| crystal | method | stretched W-Br bond length in the TS geometry (bond breaking) [angstrom] | magnitude of the TS imaginary frequency with the slab atoms held fixed [cm^-1] | net adsorbate charge at the transition state from Bader analysis [e] | ZPVE correction to the forward barrier height [eV] |
|---|---|---|---|---|---|
| surface reaction WBr(ads) → W(ads) + Br(ads) on Si-terminated t-WSi₂(112), t = tetragonal | rev-vdW-DF2 | 3.35 | 49 | -0.49 | -0.01 |